Calculated properties

Task: estimate the SOGGA result for MnFeAl4 (space group P4/mmm, tetragonal).
Answer: net magnetic moment μ 0.16 μ_B/atom

Task: estimate the vdW-DF-cx result for AgInTe2 (silver indium telluride) (space group R3m, rhombohedral).
Answer: lowest zone-center optical phonon frequency (negative if imaginary) 26.03 1/cm

Task: estimate the GGA-PBEsol result for MgIn2HfO6 (space group R3) (-4.5% uniaxial strain along [11-20]).
Answer: theoretical band gap 2.54 eV

Q: What does GGA-PBEsol give for BaWAs3 (space group C2/m, monoclinic) (external pressure of 1.5 GPa)?
A: The volume per atom is 27.0 A^3/atom.

Q: What does PET-OMat-S (machine-learned potential) give for LaCu2Ga3 (space group P6/mmm, hexagonal) (under biaxial strain of -0.8% in the (10-10) plane)?
A: The lowest zone-center optical phonon frequency (negative if imaginary) is 72.48 1/cm.

Task: estimate the HSE06+D3(BJ) result for wurtzite BeS (space group P63mc).
Answer: theoretical band gap 4.61 eV
Experiment gives BeS (F-43m) a band gap of 5.5 eV.

Q: What does rev-vdW-DF2 give for AuFeI4 (space group I-4) (remark: not the ground state)?
A: The net magnetic moment μ is 0.82 μ_B/atom.

Q: What does PET-MAD-S 1.6 (machine-learned potential) give for Sn3Ge8Si (space group P3m1, trigonal)?
A: The bulk modulus B0 is 56 GPa.